| Crystal | Functional | Remark | Rate per path of exchange with a surface atom (25 °C) [s⁻¹] | Rate per path of exchange with a surface atom (100 °C) [s⁻¹] | Rate per path of exchange with a surface atom (250 °C) [s⁻¹] | Rate per path of exchange with a surface atom (400 °C) [s⁻¹] |
|---|---|---|---|---|---|---|
| Rh monomer on Ir(100) | transition-state theory on RPBE with r2SCAN+rVV10's prefactor | the same calculation in r2SCAN+rVV10 missed its lab check on barriers; the prefactor is assumed, and may be tenfold off | 6.6e-05 | 0.15 | 940 | 120000 |